DFT results

Si5GeN8 in Cc, -1% biaxial strain in the (001) plane | GGA-PBEsol (remark: doubtful) | directionally averaged hole effective mass (harmonic mean) 1.433 m0
InAlO3 in R3c | GGA-PBE (remark: without LO-TO splitting) | highest optical phonon frequency at Γ 656 cm⁻¹
Ta2NbC3 in P3 | SevenNet-l3i5 (machine-learned potential) (remark: without LO-TO splitting) | highest optical phonon frequency at Γ 744 cm⁻¹
rhombohedral tantalum niobium molybdenum carbide Ta2NbMoC4 in R3m, rhombohedral | MS2 (remark: doubtful: it includes the strain energy of another functional's geometry) | formation energy per atom -0.37 eV per atom